Computed values

We ran PBEsol on a neutral vacant Si site (Va_Si) (site 3 of 4) in GeSi4Sn (space group P-3m1) (36-atom cell, from the pure elements) (remark: doubtful) and found that its formation energy is 2.63 eV. When a substitutional As impurity at the P site (As_P) (site 1 of 3) in indium gallium phosphide In3Ga2P5 (space group C2) (1 in 15) is calculated with HSE06, the computed max. energy gap near EF is 1.730 eV and the computed E_gap (HOMO-LUMO) is 1.730 eV. When Ti5MnIr6 intermetallic (space group P2/m) is calculated with MACE-MPA-0 (machine-learned potential) (remark: not the ground state), the Voigt–Reuss–Hill shear modulus is 82.14 GPa, the modulus of elasticity (Hill average) is 219.4 GPa, the VRH Poisson's ratio is 0.336, the longitudinal sound speed in the polycrystalline material is 4.950 km/s, the transverse elastic wave velocity in the polycrystal is 2.463 km/s and the Debye temperature ΘD from the average sound velocity is 335.2 K. When V3WCr (space group C2/m) is calculated with PBEsol, the bulk elastic modulus is 235 GPa. When a two-dimensional structure of S3TeW2 (space group P2/m) (1 layer) is calculated with r2SCAN+D3(BJ)-ATM+SOC, the hole effective mass (harmonic mean over directions) is 0.387 mₑ. When a (11-20)-oriented I6MnSbTl surface (space group P312) (15.0 Å film) is calculated with r2SCAN, the maximum local spin moment is 4.617 μ_B. When a (100)-oriented surface of scandium indium nitride ScIn4N5 (space group I4/m) (7.3 Å film) is calculated with PBEsol (remark: doubtful: the cells may differ in a second way, such as a distortion that only some of them made, so their differences needn't come from the stated change), the surface energy σ is 0.99 J/m^2. When a neutral Ta vacancy in Ba3Ta2O7 (space group I4/mmm) (24-atom cell, from the pure elements) is calculated with r2SCAN, the formation energy is 4.42 eV. When a substitutional Se impurity at the I site (Se_I) (site 3 of 3) in I6LuSb (space group C2) (1 in 24) is calculated with rVV10 (remark: doubtful: the moment doesn't fit the electron count, so bands are partly filled on this k-mesh), the total spin magnetic moment of the cell is 0.750 μ_B and the maximum local spin moment is 0.297 μ_B. When a substitutional Ni impurity at the Fe site (Ni_Fe) in V3Fe intermetallic (space group Pm-3n) (1 in 8) is calculated with r2SCAN, the mean density of states in a window of roughly ±0.4 eV centred on EF is 0.784 states/eV per atom. When a neutral vacant O site (Va_O) (site 2 of 7) in sodium hexatitanate (Na2Ti6O13) (space group C2/m) (42-atom cell, from the pure elements) is calculated with r2SCAN+D3(BJ)-ATM, the formation energy is 5.99 eV. We ran r2SCAN-L on neutral vanadium on the W site in VWCr2 intermetallic (space group P4/mmm) (32-atom cell, from the pure elements) (remark: doubtful: it includes the strain energy of another functional's geometry) and found that its formation energy is -0.20 eV. When a substitutional Sn impurity at the Nb site (Sn_Nb) in titanium niobium boride Ti2NbB4 (space group Immm) (1 in 5) is calculated with SCAN (remark: doubtful: it includes the strain energy of another functional's geometry), the substitution energy is 6.15 eV. When a (11-20)-oriented surface of CoAg3Cu2 intermetallic (space group P3m1) (5.4 Å film) is calculated with r2SCAN, the E_vac − EF is 4.18 eV. We ran r2SCAN+SOC on a (100)-oriented surface of ZrPd2Au intermetallic (space group I4/mmm) (4.0 Å film) and found that its computed band-gap energy is 0.00 eV. We ran HSE03 on a substitutional Si impurity at the Ga site (Si_Ga) (4-fold site) in SrFeGa4 intermetallic (space group Pmma) (1 in 16) (remark: doubtful: a label or description may not fit the structure that was computed) and found that its total spin magnetic moment of the cell is 7.504 μ_B. When a (100)-oriented surface of copper germanide (Cu3Ge) (space group I4/mmm) (14.7 Å film) is calculated with HISS, the E_vac − EF is 4.68 eV. In experiments on Cu3Ge (Pmmn), the work function is 4.47 eV (epitaxial film on sapphire, average value, Kelvin probe force microscopy). When a substitutional N impurity at the O site (N_O) (next to 3 Cd and 1 Zn) in cadmium zinc oxide CdZnO2 (space group R3m) (1 in 16) is calculated with optB86b-vdW, the total spin magnetic moment of the cell is 1.029 μ_B and the maximum local spin moment is 0.437 μ_B. We ran HSE12s on Ti2V2GeSi (space group P4mm) and found that its mean density of states in a window of roughly ±0.4 eV centred on EF is 0.447 states/eV per atom. When a (11-20)-oriented surface of WMo2Ru3 intermetallic (space group P-6m2) (4.1 Å film) is calculated with HSE06, the E_vac − EF is 3.91 eV. When Zn substituting for Mg in MgAl2O4 spinel (space group Fd-3m) (1 in 8) is calculated with HSE06, the substitution energy is 2.38 eV. We ran r2SCAN+SOC on a substitutional P impurity at the Se site (P_Se) in nickel bismuth selenide Ni3Bi2Se2 (space group I213) (1 in 8) (remark: doubtful: it includes the strain energy of another functional's geometry) and found that its substitution energy is 0.51 eV. When the (001) surface of Zr2Si (space group I4/mmm) (7.6 Å film) is calculated with LDA (remark: doubtful: it includes the strain energy of another functional's geometry), the surface energy σ is 2.05 J/m^2. When HfTiTa2Si2 (space group Fmm2) is calculated with SG4, the mean density of states in a window of roughly ±0.4 eV centred on EF is 0.532 states/eV per atom and the alloy formation enthalpy from the I4/mmm parent compounds TiTaSi and HfTaSi is 11.37 meV per atom.